- MgRu2ScZr2 (I4mm): rMS-RPBEl (remark: doubtful: it includes the strain energy of another functional's geometry) E_mix (ref. MgSc3Ru2 and MgZr3Ru2, both P4/mmm) -8.773 meV per atom